Computed values

| Crystal | Symmetry | Case | Theory | Remark | Result |
|---|---|---|---|---|---|
| AgCu$_2$Sn(100) surface | Pmn2$_1$ | thickness t = 6.7 Å | PBEsol | - | surface energy 0.97 J/m2 |
| ZnSnO$_3$ | C2/m | - | LDA | doubtful | mean electronic relative permittivity 4.704 |
| In2Al3P2As3 | R3m | - | LDA | - | computed band gap 0.80 eV |
| C54 TiSi$_2$ | - | gallium at the silicon position (GaSi), doped with 4.17% gallium | PBE | - | lattice constant a 4.816 Å; lattice constant b 8.277 Å; lattice constant c 8.589 Å; mean distance from the doped site to its 10 nearest neighbours 2.707 Å; change in volume per atom 0.689 % |
| BaSrZn$_2$O$_2$S$_2$ | Amm2 | - | r2SCAN+D3(BJ) | - | bulk modulus 73 GPa |
| AuCu$_3$Sn$_4$ | C2/m | - | PBE | - | lowest optical phonon at the zone centre (negative if imaginary) 47.41 cm⁻¹ |
| Ba$_2$SnO$_4$ | I4/mmm | gallium at the tin position (GaSn), site fraction 1/5 | PET-OMat-S (machine-learned potential) | - | substitution energy 1.16 eV |
| ScAl<sub>2</sub>N<sub>3</sub> | P6<sub>3</sub>mc, No. 186 | mercury dopant on a scandium site, on 1 of 6 sublattice sites | PBEsol | - | lattice constant a 3.211 Å; lattice constant c 15.76 Å; mean distance from the doped site to its 4 nearest neighbours 2.199 Å; change in volume per atom 0.720 % |
| MgZnSSe(11$\bar{2}$0) surface | P3m1 | thickness t = 10.0 Å | r2SCAN | - | surface energy 0.48 J/m2 |
| HfTiSi$_2$(010) surface | Pmc2$_1$ | thickness t = 10.2 Å | PET-OMat-S (machine-learned potential) | - | surface energy 2.24 J/m2 |
| GeBiSbTe4 | R3m | - | optB88-vdW | without LO-TO splitting | highest zone-center phonon 166 cm-1 |
| HfZrO$_4$(010) surface | P2$_1$/m | thickness t = 7.1 Å | PBE | - | ionization potential 5.79 eV |
| Nb2CN | P-3m1 | (10-10) surface, 10.4 Å film | LDA | - | density of states within about 0.2 eV of the Fermi level 0.386 states/eV per atom |
| GeC | Cm | antimony at the germanium position (SbGe) (site 5 of 5), site fraction 1/15 | r2SCAN | doubtful | net spin moment of the cell 0.139 μB; largest spin moment on one atom 0.008 μB |
| NbSeTe | P-3m1 | sheet, 2 layers | rev-vdW-DF2 | - | work function 4.44 eV |
| WMoSe$_4$ | P$\bar{6}$m2 | neutral selenium vacancy (VSe) (next to 3 W), in-plane strain: +0.75% biaxial, plane: (0001), cell size: 24 atoms, μ$_i$ = μ$_i$(pure element) | PET-OMat-S+D3(BJ) (machine-learned potential) | - | formation energy 3.51 eV |